Computed values

According to DFT-r2SCAN, orthorhombic LaMn2SiN (100) (space group Cmcm) (slab thickness = 5.7 Å) (remark: not the ground state) has a net magnetic moment of 1.02 μB/atom. According to DFT-r2SCAN, monoclinic iron hafnium silicide Fe2Hf3Si4 (010) (space group C2/m) (slab thickness = 3.9 Å) has a net magnetic moment of 0.43 μB/atom.